First-principles data

At the DFT-r2SCAN level, AgCe₂Li₃Se₆ in C2/m shows a nearest neighbours (Li–Se) of 2.77 Å, a nearest neighbours (Ce–Se) of 2.84 Å and a nearest neighbours (Ag–Se) of 2.91 Å.
At the r2SCAN+rVV10 shifted to the HSE06 gap level, C₆H₂₀FeN₁₄O₈ in P-1 shows a refractive index at 589 nm (at 4° from a) of 1.46, a refractive index at 589 nm (at 24° from b) of 1.68 and a refractive index at 589 nm (at 35° from c) of 1.84.
At the DFT-r2SCAN level, ZrFe2P2 in I4/mmm (remark: metallic, and in good metals electrons carry most of the heat) shows a bulk over shear modulus of 1.52, a longitudinal sound speed of 7.39 km/s, a transverse sound speed of 4.37 km/s, a mean sound speed of 4.84 km/s, a Debye temperature of 620 K and a minimum lattice thermal conductivity of 1.7 W/(m K).
According to r2SCAN+rVV10, C₂₀H₁₁F₂NO₂ in P-1 has a volume of 9.8 Å³/atom.
According to r2SCAN+rVV10, AlK₆Sb₃ in P2₁/m has an electrons per atom (filled shells, K 3p) of 6.0, a band centre from the valence band top (filled shells, K 3p) of -15.07 eV, an electrons per atom (filled shells, Al 3p) of 2.1, an electrons per atom (filled shells, Sb 5s) of 1.7, a band centre from the valence band top (filled shells, Sb 5s) of -8.34 eV and an electrons per atom (filled shells, Sb 5p) of 4.5.
At the r2SCAN+rVV10 level, Ba5Bi2OTe in P4/mmm shows a distance to the next valence band of 0.00 eV.
According to DFT-r2SCAN, CaCu4As2 in P42/mnm has a resistivity times mean free path along worst axis of 44.9 ×10⁻¹⁶ Ω m².
According to DFT-r2SCAN, Bi₂Ca₂O₇ in Imma has an electron mass (along b) of 0.29 m_e, an electron mass (along c) of 0.30 m_e and an electron mass (along a) of 0.33 m_e.